Computed values

[r2SCAN] Ruddlesden-Popper Ba2PbO4 (space group I4/mmm): ab-plane effective electron mass = 0.50 mₑ, electron mass parallel to the c-axis = 0.44 mₑ